Task: estimate the HSE06 ΔSCF on r2SCAN+rVV10 geometries result for a surface Ge atom (bonded to 3 Ge, and to C of the adsorbate; 0.6 Å below the adsorbate-free surface's top heavy atom) beside intact adsorbed CF3COOH on pristine p(2×2)-reconstructed Ge(100) with buckled dimers (adsorption density 0.78 nm⁻²) (remark: a 3p hole stands in for the 3d one).
Answer: Ge 3d5/2 binding energy (referenced to the vacuum level of the adsorbate-free surface, calibrated to one measured line) 33.83 eV and ΔBE(Ge 3d5/2) vs. the substrate peak 0.01 eV

Task: estimate the r2SCAN+rVV10 result for the reaction B-O + H2 → B-H + H-O of one molecule with one B-O bond in Si30B8O72 model of borosilicate glass with four B for every 15 Si (prior to reaction, with the molecule alongside one representative 1.37 Å bond between the attacked B, bound to 3 O, and the leaving O, bridging 1 B and 1 Si at 118°) (remark: the glass is a bond-switching model).
Answer: attacked-B Bader charge 2.43 e, partial charge (Bader) on the leaving O -1.62 e, atoms-in-molecules (AIM) net charge of the molecule's attacking hydrogen -0.01 e and net Bader charge on the transferring H 0.01 e